## reaction Ta(N(CH3)2)(NH2)* → Ta(HN(CH3)2)(NH)* on N-terminated ε-TaN(10-11)
harmonic transition-state theory on r²SCAN+rVV10//rev-vdW-DF2 results
remark: the same calculation in rev-vdW-DF2 missed its lab check on barriers
log10 of the forward rate constant in s⁻¹ (200 °C): -2.5
log10 of the forward rate constant in s⁻¹ (300 °C): 0.3
log10 of the forward rate constant in s⁻¹ (400 °C): 2.3
log10 of the backward rate constant in s⁻¹ (300 °C): 2.2

## a-In–Ga–Zn–O with cation ratio In:Ga:Zn = 2:3:1, Ga atom (bonded to 4 O; 3.15 Å from the defect) at interstitial H (charge -1; as H on metal; nearest metals Zn at 1.6 Å, Ga at 2.6 Å, Ga at 2.7 Å, Ga at 3.1 Å and Ga at 3.1 Å)
r2SCAN results
remark: not checked against measurements; a learned potential made the glass; usually not the lowest form at this charge; without the cell's charged background, about 0.2 eV higher per unit of positive charge; with the core hole its sign may differ
initial-state Ga 1s binding-energy shift (relative to its element's mean in the defect-free film): -0.37 eV
initial-state Ga 1s binding-energy shift (relative to the same atom without the defect): -0.05 eV

## amorphous Ga2O3, O atom (bonded to 3 Ga at 1.86 to 1.95 Å), defect-free, quenched sample 3
r²SCAN with semicore states results
remark: such values missed their lab check; a learned potential made the glass
quadrupole coupling C_Q of ¹⁷O: 4.99 MHz

## reaction ZnH(SH)(g) + e⁻ → ZnH⁻(g) + SH(g)
r²SCAN-D4//ωB97X-D3(BJ) results
remark: not checked against measurements
thermochemical threshold energy at 0 K: 2.86 eV

## ZrAl (Cmcm, #63), off-center N_Al
LAK + defect scattering theory results
remark: not checked against measurements; may depend on the cell's size
residual resistivity in the dilute limit (averaged over directions): 61.4 μΩ cm per at.%

## oxygen vacancy in amorphous indium–zinc oxide (In:Zn atomic ratio 2:1), model 5 (168 atoms/cell), Fermi level at EC, reservoir ½O2
HISS results
remark: a learned potential made the glass; not checked against measurements; corrected for the glass's own relaxation
formation energy at the most stable site (charge +2): 2.21 eV

## Σ5 (310)[001] symmetric tilt GB in CsCl-type RuAl with Ta on Al sites, boundary loaded with 3.55 solute atoms per nm²
r2SCAN results
remark: the solute's site lies off the boundary plane
shortest Ta-Ru distance: 2.59 Å
shortest Ta-Al distance: 2.88 Å
shortest Ta-Ta distance: 2.98 Å
Bader charge of the Ta solute: 1.40 e
expansion normal to the boundary, relative to the clean one: 0.13 Å

## Si-doped Σ13 (431)[-111] symmetric tilt grain boundary in bcc Mo, substitutional at the most open Mo site, one solute per 1.01 nm²
r2SCAN results
remark: this method missed its lab check
segregation energy from a substitutional site in bulk Mo (negative if bound): 0.11 eV